DFT results

Task: estimate the r2SCAN+rVV10 result for WF6 adsorbed on the clean m-WO3(001) surface (0.92 intact molecules per nm²).
Answer: shortest F_ads–W_surf bond distance 2.43 Å and largest change in W-F bond length on adsorption 0.053 Å